Relaxed structures from a DFT study of interstitial O near the interface of amorphous Al2O3 on amorphous In3GaZn2O8

They can include metastable forms and reference structures, such as a clean host or a free molecule. Learned potentials proposed many of the starting structures, and made any amorphous part.

A periodic cell (Al52Ga10In30O159Zn20), relaxed in r2SCAN:
271
Lattice="11 0 0 0 11 0 0 0 26.1985" pbc="T T T"
O 7.537 9.475 0.246
O 0.332 10.067 0.208
In 8.234 3.52 0.404
In 2.552 3.744 0.646
O 5.539 7.162 0.626
Zn 6.938 0.24 0.814
Zn 3.601 0.337 0.782
O 9.223 5.184 1.007
Ga 5.727 5.272 1.051
In 3.464 7.453 1.104
In 9.395 9.11 1.076
O 5.974 3.194 1.152
O 1.314 7.734 1.159
O 3.851 5.217 1.419
In 0.087 6.032 1.419
Zn 0.042 2.423 1.625
O 9.176 2.239 1.711
O 3.276 9.668 1.736
O 3.294 2.037 1.913
Zn 1.342 9.717 1.955
O 1.041 3.974 2.268
O 5.842 0.109 2.425
O 9.448 7.494 2.405
O 0.864 0.789 2.547
O 8.85 10.525 2.558
Zn 8.459 5.732 2.716
In 5.332 2.122 2.792
O 6.527 5.632 2.754
O 3.931 7.259 3.167
Zn 4.123 5.188 3.422
Ga 10.326 0.093 3.49
Ga 2.332 1.543 3.466
Zn 8.864 2.734 3.535
O 0.574 6.51 3.608
O 0.245 9.442 3.626
In 4.284 9.452 3.569
O 7.161 1.969 3.931
O 9.446 4.508 4.006
Ga 10.201 7.735 4.113
In 7.262 10.694 4.131
O 4.711 3.525 4.2
O 6.156 8.909 4.199
O 3.521 0.357 4.268
In 0.652 4.434 4.31
Zn 2.31 7.122 4.294
O 10.063 1.508 4.585
In 6.418 6.877 4.577
O 2.658 5.29 4.829
O 1.771 2.581 4.882
O 8.549 7.124 5.002
O 2.942 8.72 5.219
Zn 1.181 9.505 5.372
O 8.847 10.161 5.547
In 6.303 2.863 5.628
O 6.857 4.988 5.682
O 6.303 0.472 5.93
O 10.858 8.1 5.891
Zn 4.276 0.503 6.039
In 8.968 4.988 6.054
In 3.143 3.894 6.2
O 0.121 4.848 6.296
O 5.136 6.899 6.26
In 9.206 1.034 6.45
Zn 1.163 1.606 6.515
O 4.494 2.371 6.604
O 8.149 2.934 6.693
In 8.894 8.404 6.825
O 1.152 10.669 6.866
Zn 0.396 6.567 7.061
In 3.89 8.249 7.111
Zn 5.868 5.464 7.32
O 10.606 2.046 7.507
O 9.376 6.428 7.645
O 4.291 10.292 7.597
O 2.128 2.823 7.736
O 1.797 7.754 7.859
O 7.154 8.705 7.923
In 6.442 10.734 7.924
O 4.183 4.702 8.091
Ga 0.952 9.464 8.216
O 8.375 0.504 8.322
In 3.983 2.54 8.718
O 5.983 1.726 8.764
In 7.851 2.77 8.789
O 10.196 9.149 8.796
O 6.867 4.805 8.896
In 0.425 3.015 9.125
O 4.384 8.024 9.224
Zn 8.666 5.598 9.251
O 9.484 3.859 9.696
Zn 2.305 7.473 9.798
O 1.849 9.636 9.833
In 6.576 8.138 9.854
In 3.987 10.076 9.861
In 9.31 0.034 10.104
O 3.351 1.047 10.061
In 4.86 5.151 10.067
O 6.119 10.201 10.135
O 10.883 1.304 10.313
Ga 10.187 8.035 10.347
O 1.94 3.662 10.402
O 8.52 7.206 10.395
Zn 1.528 0.429 10.634
O 0.553 6.871 10.588
Zn 6.027 1.545 10.692
O 4.714 3.193 10.723
O 8.014 1.656 10.778
O 3.232 6.291 11.045
O 6.027 6.495 11.116
O 9.881 9.51 11.509
Ga 3.128 2.664 11.686
In 9.21 2.966 11.825
In 1.465 5.25 11.801
O 3.802 9.553 12.034
Zn 7.867 6.427 12.142
O 1.984 1.289 12.291
In 4.495 7.446 12.305
O 10.851 3.988 12.389
O 5.772 1.139 12.539
O 7.952 4.551 12.575
O 6.285 8.468 12.716
Zn 5.558 10.238 12.838
O 2.929 4.094 12.854
O 4.441 1.585 13.126
O 9.942 1.424 13.301
Ga 9.932 8.984 13.296
O 8.738 7.569 13.496
Ga 0.765 1.438 13.598
O 0.642 8.415 13.723
In 2.476 9.515 13.653
O 0.906 5.679 13.982
O 3.404 7.553 14.013
Al 10.95 4.24 14.113
Ga 5.792 2.216 14.33
O 5.687 4.054 14.274
Al 7.553 4.274 14.274
Zn 3.82 4.583 14.372
O 7.63 2.467 14.511
In 7.158 8.473 14.619
O 1.296 10.975 14.592
O 0.911 2.895 14.715
O 6.291 10.415 14.692
O 9.39 9.935 14.82
Al 0.753 7.105 14.917
O 9.433 4.53 14.978
In 9.078 1.1 15.211
O 7.299 5.767 15.358
O 3.047 9.41 15.733
O 4.029 5.793 15.93
O 10.213 7.274 15.851
Al 3.624 7.658 15.869
O 5.233 1.603 16.017
Al 8.992 5.98 15.953
O 5.606 7.696 15.963
O 1.9 6.898 16.213
Al 6.109 0.065 16.298
O 2.982 3.545 16.299
Al 9.762 8.976 16.311
Al 1.799 10.55 16.284
Al 5.764 5.867 16.384
Al 1.201 2.659 16.47
O 8.078 8.484 16.649
O 10.358 2.078 16.67
Al 2.346 5.212 16.707
O 7.794 0.402 16.795
O 2.023 1.17 16.909
Al 4.497 2.904 17.016
O 0.268 9.744 16.956
O 0.622 4.318 17.053
O 5.717 4.203 17.231
Al 9.758 3.575 17.42
O 5.473 9.858 17.416
O 8.879 5.161 17.52
Al 6.523 8.291 17.505
O 8.014 2.894 17.84
O 3.822 7.773 17.876
O 6.61 6.424 17.973
Al 7.249 4.475 18.118
O 2.566 10.284 18.239
Al 7.88 1.237 18.353
Al 4.06 9.424 18.362
O 4.16 2.078 18.508
O 2.521 5.323 18.461
Al 2.504 1.16 18.746
Al 0.809 9.643 18.694
O 1.399 2.596 18.866
Al 2.682 6.983 18.965
Al 1.083 4.391 19.099
O 6.432 0.631 19.181
O 10.161 3.509 19.207
O 1.3 8.021 19.177
O 6.797 8.572 19.262
O 10.126 9.116 19.295
O 9.296 0.904 19.374
O 0.008 5.774 19.454
O 0.755 0.23 19.587
Al 10.852 1.876 19.574
Al 7.184 6.839 19.7
O 7.475 4.768 19.877
Al 10.634 7.461 19.922
Al 5.039 1.576 19.998
Al 9.405 5.061 19.974
O 8.894 6.834 20.051
O 4.499 9.391 20.154
Al 6.345 10.03 20.3
Al 9.448 10.379 20.28
O 3.312 0.906 20.436
O 3.398 6.811 20.565
O 1.801 4.348 20.923
O 5.899 6.424 20.877
O 5.886 2.867 20.981
O 7.937 10.245 21.084
O 0.393 1.926 21.313
Al 6.107 4.669 21.324
Al 4.796 7.799 21.306
O 5.535 0.398 21.406
Al 0.92 0.213 21.489
Al 3.755 10.501 21.504
O 9.809 4.655 21.649
O 0.119 7.446 21.637
O 2.038 9.841 21.561
Al 2.912 5.527 21.662
O 10.374 10.429 21.761
O 6.134 8.815 21.983
Al 1.341 3.121 22.104
O 4.331 4.6 22.215
Al 6.478 1.708 22.311
Al 1.665 8.176 22.403
Al 0.083 5.774 22.542
O 3.593 8.302 22.593
O 8.14 2.3 22.697
Al 7.522 9.594 22.669
O 7.151 4.871 22.833
O 1.86 6.331 22.828
O 2.733 2.43 23.015
Al 8.784 4.099 22.984
O 3.947 10.927 23.314
O 0.615 4.07 23.351
O 0.989 0.431 23.455
Al 4.112 3.42 23.52
O 8.938 8.908 23.488
Al 10.409 10.007 23.452
O 7.002 0.098 23.584
O 5.556 2.405 23.695
O 9.788 5.895 23.788
Al 2.622 0.88 23.899
O 0.705 8.817 23.871
O 4.957 6.439 24.088
Al 6.506 5.767 24.24
Al 4.099 7.911 24.219
Al 8.504 1.499 24.267
Al 9.201 7.384 24.432
Al 5.38 10.803 24.361
O 9.798 0.327 24.587
O 9.308 3.364 24.607
O 5.342 9.099 24.829
O 7.507 7.116 24.853
Al 0.034 3.864 24.977
O 3.976 3.395 25.303
Al 0.503 0.614 25.373
O 2.775 8.047 25.352
O 2.322 0.634 25.577
Al 5.654 2.59 25.597
O 6.555 4.606 25.576
Al 0.982 8.409 25.63
O 7.429 1.787 25.662
O 5.159 0.768 25.837
O 10.226 7.769 25.808
Al 6.506 8.214 25.838
O 0.429 2.341 25.864
O 0.993 4.964 25.975

A periodic cell (Al52Ga10In30O159Zn20), relaxed in r2SCAN:
271
Lattice="11 0 0 0 11 0 0 0 26.1985" pbc="T T T"
O 7.537 9.476 0.245
O 0.332 10.067 0.207
In 8.232 3.52 0.407
In 2.554 3.744 0.646
O 5.539 7.163 0.626
Zn 6.938 0.24 0.812
Zn 3.601 0.336 0.782
O 9.224 5.184 1.007
Ga 5.728 5.273 1.051
In 3.464 7.453 1.104
In 9.395 9.109 1.076
O 5.975 3.194 1.152
O 1.314 7.734 1.158
O 3.852 5.218 1.419
In 0.088 6.031 1.42
Zn 0.043 2.423 1.625
O 9.177 2.238 1.711
O 3.276 9.668 1.735
O 3.295 2.037 1.913
Zn 1.342 9.717 1.954
O 1.041 3.974 2.268
O 5.843 0.108 2.425
O 9.449 7.493 2.404
O 0.865 0.79 2.546
O 8.851 10.524 2.558
Zn 8.46 5.731 2.716
In 5.333 2.121 2.792
O 6.528 5.632 2.754
O 3.931 7.259 3.167
Zn 4.124 5.188 3.422
Ga 10.327 0.093 3.489
Ga 2.333 1.543 3.465
Zn 8.866 2.733 3.535
O 0.574 6.51 3.608
O 0.246 9.442 3.626
In 4.285 9.451 3.569
O 7.162 1.968 3.931
O 9.447 4.507 4.006
Ga 10.201 7.735 4.113
In 7.263 10.694 4.13
O 4.712 3.524 4.2
O 6.156 8.909 4.198
O 3.521 0.357 4.268
In 0.653 4.434 4.31
Zn 2.311 7.122 4.294
O 10.064 1.507 4.585
In 6.419 6.876 4.577
O 2.658 5.289 4.829
O 1.772 2.58 4.882
O 8.549 7.123 5.002
O 2.942 8.72 5.219
Zn 1.182 9.505 5.372
O 8.846 10.16 5.548
In 6.304 2.862 5.628
O 6.857 4.988 5.682
O 6.303 0.472 5.929
O 10.859 8.1 5.892
Zn 4.277 0.503 6.039
In 8.968 4.987 6.054
In 3.142 3.894 6.201
O 0.122 4.848 6.296
O 5.137 6.899 6.261
In 9.207 1.033 6.451
Zn 1.164 1.606 6.515
O 4.494 2.371 6.603
O 8.149 2.934 6.693
In 8.894 8.403 6.825
O 1.151 10.669 6.866
Zn 0.396 6.566 7.061
In 3.89 8.248 7.11
Zn 5.869 5.463 7.32
O 10.606 2.046 7.507
O 9.377 6.427 7.646
O 4.291 10.291 7.597
O 2.129 2.822 7.736
O 1.798 7.753 7.859
O 7.154 8.704 7.923
In 6.442 10.733 7.923
O 4.183 4.702 8.092
Ga 0.952 9.463 8.216
O 8.375 0.504 8.322
In 3.983 2.538 8.717
O 5.983 1.725 8.764
In 7.851 2.769 8.789
O 10.196 9.148 8.796
O 6.867 4.805 8.896
In 0.425 3.015 9.126
O 4.385 8.023 9.224
Zn 8.666 5.597 9.251
O 9.484 3.858 9.697
Zn 2.305 7.472 9.798
O 1.848 9.636 9.833
In 6.576 8.137 9.854
In 3.986 10.075 9.86
In 9.31 0.033 10.104
O 3.35 1.046 10.06
In 4.86 5.149 10.068
O 6.119 10.201 10.135
O 10.883 1.303 10.313
Ga 10.187 8.035 10.347
O 1.939 3.662 10.403
O 8.52 7.206 10.396
Zn 1.528 0.429 10.634
O 0.553 6.87 10.588
Zn 6.027 1.54 10.691
O 4.714 3.192 10.724
O 8.014 1.655 10.778
O 3.231 6.29 11.045
O 6.027 6.495 11.117
O 9.881 9.509 11.509
Ga 3.128 2.665 11.687
In 9.21 2.965 11.825
In 1.464 5.25 11.802
O 3.802 9.553 12.034
Zn 7.868 6.426 12.142
O 1.983 1.29 12.291
In 4.494 7.446 12.304
O 10.851 3.987 12.39
O 5.773 1.14 12.54
O 7.952 4.55 12.576
O 6.285 8.469 12.715
Zn 5.557 10.239 12.839
O 2.929 4.095 12.854
O 4.44 1.587 13.125
O 9.942 1.424 13.301
Ga 9.931 8.984 13.297
O 8.738 7.569 13.496
Ga 0.764 1.437 13.598
O 0.641 8.414 13.723
In 2.475 9.514 13.652
O 0.906 5.678 13.983
O 3.404 7.552 14.013
Al 10.95 4.24 14.114
Ga 5.792 2.216 14.331
O 5.687 4.054 14.275
Al 7.553 4.274 14.275
Zn 3.821 4.584 14.372
O 7.629 2.466 14.512
In 7.157 8.473 14.618
O 1.296 10.974 14.591
O 0.91 2.895 14.716
O 6.29 10.415 14.693
O 9.39 9.934 14.82
Al 0.752 7.105 14.918
O 9.433 4.529 14.98
In 9.078 1.1 15.212
O 7.299 5.767 15.359
O 3.047 9.409 15.733
O 4.029 5.792 15.931
O 10.213 7.274 15.851
Al 3.624 7.657 15.869
O 5.233 1.602 16.017
Al 8.992 5.981 15.954
O 5.605 7.695 15.962
O 1.9 6.898 16.212
Al 6.109 0.065 16.299
O 2.981 3.544 16.3
Al 9.762 8.976 16.311
Al 1.798 10.55 16.284
Al 5.764 5.866 16.384
Al 1.201 2.658 16.47
O 8.077 8.483 16.649
O 10.359 2.077 16.67
Al 2.346 5.211 16.707
O 7.794 0.401 16.795
O 2.024 1.169 16.908
Al 4.497 2.904 17.016
O 0.268 9.743 16.955
O 0.622 4.318 17.052
O 5.717 4.202 17.231
Al 9.758 3.575 17.419
O 5.473 9.858 17.416
O 8.879 5.161 17.521
Al 6.523 8.291 17.505
O 8.014 2.893 17.839
O 3.821 7.772 17.875
O 6.61 6.423 17.973
Al 7.249 4.474 18.118
O 2.566 10.284 18.238
Al 7.88 1.237 18.352
Al 4.059 9.424 18.362
O 4.159 2.077 18.509
O 2.52 5.323 18.461
Al 2.504 1.159 18.746
Al 0.809 9.643 18.693
O 1.399 2.596 18.864
Al 2.682 6.982 18.964
Al 1.082 4.391 19.099
O 6.432 0.631 19.18
O 10.161 3.509 19.206
O 1.3 8.021 19.176
O 6.797 8.572 19.261
O 10.125 9.116 19.294
O 9.296 0.904 19.374
O 0.008 5.774 19.454
O 0.755 0.23 19.586
Al 10.852 1.876 19.573
Al 7.184 6.839 19.7
O 7.475 4.767 19.877
Al 10.634 7.461 19.921
Al 5.039 1.576 19.998
Al 9.404 5.061 19.973
O 8.894 6.834 20.05
O 4.499 9.391 20.154
Al 6.345 10.029 20.299
Al 9.448 10.379 20.28
O 3.311 0.906 20.436
O 3.398 6.811 20.564
O 1.801 4.348 20.922
O 5.899 6.423 20.876
O 5.887 2.866 20.982
O 7.936 10.245 21.083
O 0.393 1.926 21.312
Al 6.107 4.668 21.324
Al 4.795 7.799 21.305
O 5.535 0.397 21.405
Al 0.92 0.213 21.488
Al 3.755 10.501 21.504
O 9.81 4.656 21.648
O 0.119 7.446 21.636
O 2.037 9.84 21.56
Al 2.912 5.527 21.661
O 10.374 10.429 21.76
O 6.134 8.814 21.982
Al 1.341 3.121 22.104
O 4.331 4.6 22.214
Al 6.479 1.706 22.313
Al 1.665 8.176 22.402
Al 0.083 5.774 22.541
O 3.593 8.302 22.592
O 8.141 2.302 22.697
Al 7.521 9.595 22.668
O 7.151 4.872 22.833
O 1.859 6.331 22.827
O 2.733 2.431 23.015
Al 8.785 4.102 22.984
O 3.946 10.927 23.313
O 0.613 4.071 23.35
O 0.989 0.431 23.454
Al 4.112 3.42 23.52
O 8.937 8.909 23.487
Al 10.408 10.008 23.452
O 6.999 0.098 23.581
O 5.556 2.405 23.695
O 9.785 5.895 23.786
Al 2.622 0.88 23.899
O 0.705 8.817 23.871
O 4.956 6.439 24.089
Al 6.506 5.767 24.24
Al 4.099 7.911 24.218
Al 8.51 1.507 24.268
Al 9.201 7.385 24.431
Al 5.379 10.803 24.36
O 9.799 0.328 24.586
O 9.309 3.364 24.608
O 5.341 9.1 24.828
O 7.506 7.117 24.852
Al 0.035 3.863 24.977
O 3.977 3.396 25.303
Al 0.504 0.613 25.372
O 2.774 8.047 25.352
O 2.323 0.633 25.576
Al 5.655 2.589 25.596
O 6.556 4.607 25.576
Al 0.982 8.409 25.629
O 7.43 1.787 25.661
O 5.159 0.768 25.837
O 10.225 7.769 25.807
Al 6.505 8.215 25.837
O 0.429 2.34 25.864
O 0.994 4.963 25.974

A periodic cell (Al52Ga10In30O159Zn20, charge +1, net moment 1 μB), relaxed in r2SCAN:
271
Lattice="11 0 0 0 11 0 0 0 26.1985" pbc="T T T"
O 0.332 10.073 0.212
O 7.539 9.475 0.253
In 8.229 3.514 0.411
In 2.553 3.742 0.647
O 5.531 7.158 0.607
Zn 6.935 0.242 0.808
Zn 3.6 0.344 0.783
O 9.239 5.177 0.98
Ga 5.726 5.271 1.038
In 3.463 7.454 1.096
In 9.4 9.118 1.083
O 5.977 3.194 1.153
O 1.319 7.74 1.159
O 3.853 5.216 1.417
In 0.097 6.033 1.413
Zn 0.048 2.409 1.634
O 9.18 2.235 1.712
O 3.278 9.673 1.73
O 3.297 2.038 1.92
Zn 1.344 9.729 1.957
O 1.045 3.965 2.267
O 5.855 0.112 2.428
O 9.456 7.49 2.397
O 0.869 0.786 2.578
O 8.87 10.526 2.579
O 6.549 5.639 2.729
Zn 8.48 5.72 2.69
In 5.332 2.123 2.796
O 3.961 7.266 3.152
Zn 4.135 5.197 3.415
Ga 10.332 0.091 3.538
Ga 2.347 1.536 3.477
Zn 8.883 2.737 3.533
In 4.313 9.462 3.543
O 0.585 6.508 3.599
O 0.255 9.437 3.629
O 7.172 1.975 3.922
O 9.463 4.514 3.996
Ga 10.22 7.737 4.102
In 7.289 10.711 4.136
O 4.721 3.538 4.209
O 6.178 8.936 4.208
O 3.574 0.373 4.263
In 0.664 4.433 4.306
Zn 2.326 7.126 4.261
In 6.453 6.895 4.525
O 10.068 1.528 4.615
O 2.659 5.295 4.813
O 1.786 2.574 4.897
O 8.573 7.141 5.002
O 2.962 8.72 5.192
Zn 1.207 9.504 5.359
O 8.9 10.186 5.548
In 6.342 2.874 5.618
O 6.898 4.985 5.632
O 10.889 8.097 5.888
Zn 4.347 0.474 6.027
O 6.393 0.507 5.976
In 8.988 5.011 6.041
In 3.171 3.876 6.152
O 5.173 6.897 6.195
O 0.128 4.831 6.305
In 9.198 1.055 6.482
Zn 1.196 1.609 6.545
O 4.529 2.349 6.583
O 8.168 2.959 6.741
In 8.93 8.424 6.812
O 1.229 10.671 6.849
Zn 0.424 6.562 7.043
In 3.917 8.221 7.059
Zn 5.91 5.478 7.25
O 10.643 1.962 7.584
O 9.404 6.441 7.647
O 4.364 10.244 7.561
O 2.142 2.865 7.755
O 1.814 7.759 7.856
O 7.202 8.736 7.913
O 4.208 4.715 7.994
In 6.486 10.759 7.973
Ga 0.968 9.48 8.195
O 8.407 0.548 8.394
In 4.039 2.546 8.655
In 7.797 2.793 8.826
O 10.217 9.187 8.78
O 5.982 1.717 8.875
O 6.859 4.853 8.867
In 0.4 3.076 9.111
Zn 8.661 5.623 9.229
O 4.451 7.94 9.158
O 9.448 3.88 9.754
Zn 2.27 7.516 9.785
In 6.611 8.139 9.818
O 1.866 9.65 9.819
In 4.016 10.023 9.785
O 3.42 1 9.898
In 4.815 5.302 9.924
In 9.345 0.161 10.196
O 6.116 10.169 10.165
Ga 10.153 8.111 10.323
O 10.981 1.376 10.444
O 1.816 3.916 10.38
O 8.525 7.223 10.397
Zn 1.674 0.51 10.562
O 0.519 6.967 10.648
O 4.65 3.337 10.655
O 7.932 1.703 10.818
Zn 5.912 1.57 10.852
O 3.206 6.363 11.022
O 6.045 6.495 11.097
Ga 3.063 3.031 11.546
O 9.847 9.552 11.522
In 9.05 3.064 11.857
In 1.383 5.426 11.851
O 3.79 9.498 11.961
Zn 7.84 6.502 12.15
O 2.176 1.56 12.177
In 4.547 7.432 12.271
O 10.903 3.789 12.463
O 5.37 1.212 12.651
O 7.951 4.645 12.653
O 6.281 8.524 12.7
Zn 5.573 10.322 12.746
O 2.882 4.285 12.874
Ga 0.608 1.967 12.998
O 9.859 1.414 13.15
Ga 9.892 9.01 13.296
O 8.718 7.592 13.527
In 2.513 9.327 13.561
O 1.248 0.106 13.811
O 0.606 8.472 13.806
O 0.681 5.771 13.891
O 3.456 7.466 13.996
Ga 5.896 2.039 14.182
O 5.66 3.89 14.219
Al 10.897 4.265 14.199
Al 7.488 4.245 14.316
Zn 3.859 4.522 14.411
O 7.696 2.443 14.466
O 0.868 2.865 14.642
In 7.11 8.498 14.614
O 6.314 10.44 14.668
O 9.39 9.934 14.847
O 0.735 0.08 15.027
Al 0.662 7.119 14.955
O 9.387 4.515 15.055
In 9.178 1.098 15.164
O 7.234 5.732 15.376
O 2.931 9.396 15.63
O 5.237 1.573 15.908
O 10.16 7.269 15.904
Al 3.606 7.614 15.856
O 4.024 5.764 15.962
Al 8.92 5.99 15.993
O 5.572 7.694 15.965
O 2.986 3.508 16.24
O 1.884 6.844 16.151
Al 6.136 0.065 16.285
Al 1.191 2.611 16.387
Al 5.738 5.866 16.437
Al 9.718 8.976 16.352
Al 1.813 10.439 16.489
O 8.037 8.468 16.645
O 10.371 2.07 16.663
Al 2.328 5.164 16.701
O 7.825 0.393 16.77
O 2.04 1.135 16.873
Al 4.521 2.861 16.94
O 0.622 4.298 16.943
O 0.237 9.679 17.049
O 5.72 4.173 17.224
Al 9.766 3.583 17.388
O 5.444 9.86 17.391
Al 6.495 8.291 17.508
O 8.856 5.161 17.553
O 8.031 2.874 17.825
O 3.766 7.779 17.846
O 6.576 6.427 17.986
Al 7.242 4.429 18.132
O 2.557 10.243 18.22
Al 7.902 1.215 18.333
O 4.186 2.039 18.446
O 2.49 5.307 18.449
Al 4.071 9.407 18.392
Al 2.522 1.176 18.741
O 1.411 2.594 18.84
Al 0.77 9.614 18.79
Al 2.666 6.962 18.971
Al 1.082 4.375 19.145
O 6.45 0.612 19.164
O 10.184 3.505 19.18
O 1.29 7.998 19.217
O 6.781 8.572 19.258
O 9.309 0.892 19.371
O 10.106 9.102 19.366
O 0.001 5.763 19.456
O 0.774 0.23 19.59
Al 10.862 1.866 19.559
Al 7.171 6.833 19.705
O 7.466 4.745 19.878
Al 5.059 1.565 19.969
Al 9.393 5.044 19.966
Al 10.612 7.437 19.957
O 8.879 6.816 20.052
O 4.488 9.377 20.157
Al 6.342 10.019 20.315
Al 9.428 10.389 20.315
O 3.333 0.897 20.396
O 3.407 6.79 20.555
O 1.804 4.338 20.925
O 5.897 6.412 20.88
O 5.885 2.851 20.97
O 7.922 10.247 21.105
O 0.396 1.934 21.299
Al 6.102 4.653 21.326
Al 4.792 7.78 21.321
O 5.53 0.387 21.391
Al 0.909 0.224 21.521
Al 3.751 10.503 21.502
O 9.809 4.645 21.643
O 2.028 9.848 21.553
Al 2.915 5.52 21.669
O 0.1 7.439 21.663
O 10.364 10.445 21.782
O 6.128 8.806 21.976
Al 1.337 3.117 22.116
O 4.333 4.589 22.209
Al 6.477 1.692 22.311
Al 1.656 8.178 22.413
Al 0.077 5.765 22.556
O 3.581 8.302 22.588
O 8.139 2.293 22.692
Al 7.505 9.585 22.687
O 7.149 4.863 22.829
O 1.857 6.328 22.823
O 2.737 2.43 23.006
Al 8.781 4.093 22.982
O 3.943 10.929 23.308
O 0.612 4.069 23.357
O 0.993 0.454 23.451
Al 4.115 3.415 23.519
O 8.926 8.897 23.494
Al 10.387 9.997 23.467
O 6.985 0.094 23.579
O 5.555 2.398 23.69
O 9.777 5.88 23.794
Al 2.627 0.888 23.905
O 0.705 8.831 23.874
O 4.959 6.444 24.053
Al 6.503 5.764 24.233
Al 4.099 7.913 24.215
Al 8.518 1.518 24.271
Al 9.197 7.372 24.442
Al 5.373 10.806 24.364
O 9.798 0.326 24.59
O 9.308 3.351 24.604
O 5.345 9.099 24.821
O 7.502 7.11 24.855
Al 0.029 3.865 24.987
O 3.975 3.391 25.3
O 2.773 8.048 25.345
Al 0.503 0.617 25.374
O 2.321 0.633 25.578
Al 5.656 2.592 25.595
O 6.547 4.598 25.566
Al 0.983 8.415 25.633
O 7.428 1.785 25.659
O 5.156 0.771 25.838
O 10.228 7.773 25.806
Al 6.508 8.217 25.837
O 0.428 2.341 25.87
O 1.001 4.965 25.972
